amorphous B71Si12H9C8 at 2.463 g/cm³ was studied in r²SCAN+rVV10 (remark: a learned potential made the glass), where its E-modulus equals 285.657 GPa, its average atomic coordination equals 5.478, its average bond distance equals 1.822 Å, its energy of formation from the elements equals 0.239 eV/atom and its scalar pressure equals 4.753 GPa.
Within DFT-r2SCAN, amorphous Zr67W21Si12 (remark: a learned potential made the glass; this method failed its lab check) is found to have a total thermal conductivity κ at 300 K of 5.08 W m⁻¹ K⁻¹, a 300 K electronic heat conductivity λe of 4.57 W m⁻¹ K⁻¹ and a κL(300 K) of 0.51 W m⁻¹ K⁻¹.